When Al on Ga's site next to interstitial O in InGaZnO4 in P2/m (Ga and Zn ordered in rows, charge -2, C1 symmetry) is calculated with HSE06 at r2SCAN's lattice (remark: the structure may be metastable in r2SCAN), the mean distance from Al to 3 O neighbours (for the defect's Al) is 1.792 Å and the bond length O-Ga (at the defect) is 1.855 Å.
When a defect pair of a germanium dopant on an yttrium site and an aluminum dopant on an yttrium site in cubic Y2O3 (charge state -1, C1 symmetry) is calculated with RPBE at r2SCAN's lattice, the mean distance from Al to 3 O neighbours (for the defect's Al) is 1.840 Å.